First-principles data

Rb2TlGaO4 (space group I-4) by r2SCAN meta-GGA => magnetic moment 0.00 μB per atom
BiAs (space group C2/m), (100) surface by r²SCAN+rVV10 => work function 4.09 eV
Zn3Hf4N4 (space group P3m1), no spin by r2SCAN meta-GGA => formation energy -1.12 eV per atom
GaSe (121) (space group I-4) by r²SCAN+rVV10 => surface energy 0.53 J/m²
V5CrGa3N3 (space group P31m), double counting: following, bands: r2scan, kelvin: 600 by r²SCAN+DMFT at 600 K => magnetic ions' share of the states at the poorer edge of the gap by DMFT, taken as 0 if there is no gap or a wide band sets it 0.00 %
Ag3SbO3 (space group Cmc21) by r²SCAN+rVV10 => density 7.79 g/cm³, energy above competing phases 19 meV/atom, cohesive energy 3.81 eV/atom, states at Fermi level 0.08 per eV per atom
NiMo2N3 (space group P63/mmc), double counting: fixed, bands: r2scan, kelvin: 600 by r²SCAN+DMFT at 600 K with a fixed double counting => magnetic ions' share of the states at the poorer edge of the gap by DMFT, taken as 0 if there is no gap or a wide band sets it 0.00 %
Na8ZnMn2O3F8 (space group P3m1) by r²SCAN+U => largest atomic moment 3.99 μB, magnetisation 0.00 T, lead of parallel spins over the best other order -124 meV per magnetic atom
Be4Si2BPN8 (space group P1) by r2SCAN meta-GGA => volume 7.8 Å³ per atom
ZrTaN3 (space group Pnma) by r2SCAN meta-GGA => density 9.05 g/cm³, energy above competing phases 25 meV/atom, cohesive energy 7.10 eV/atom
LiNi (space group P-6m2), double counting: fixed, bands: pbesol, kelvin: 600 by PBEsol+DMFT at 600 K with a fixed double counting => magnetic ions' share of the states at the poorer edge of the gap by DMFT, taken as 0 if there is no gap or a wide band sets it 0.00 %
ScAu2Al (space group P63/mmc) by r2SCAN meta-GGA => volume 18.3 Å³ per atom
Sc3HfIrPt3BiSb3 (01-12) (space group R3m) by r2SCAN meta-GGA (remark: may be polar) => surface energy 1.40 J/m²
LaGaTcO5 (space group Pbam) by r2SCAN meta-GGA => largest atomic moment 1.19 μB, magnetisation 0.00 T, lead of parallel spins over the best other order -216 meV per magnetic atom
CoHfS3 (space group Pnma) by r²SCAN+rVV10 => density 5.47 g/cm³, energy above competing phases 145 meV/atom, cohesive energy 5.32 eV/atom
GeSiSe4 (space group Aea2) by r²SCAN+rVV10 => formation energy -0.40 eV per atom